Computed values

crystal & space group & theory & mean Hf–neighbor distance (10 nearest neighbors) [Å] & mean Zr–neighbor distance (10 nearest neighbors) [Å] \\
\hline
HfZrTi$_{2}$Si$_{8}$ & Cm, No. 8 & r2SCAN & 2.790 & 2.793 \\
Hf$_{3}$ZrGe$_{2}$Si$_{6}$ & C2, No. 5 & PBEsol & 2.815 & 2.820 \\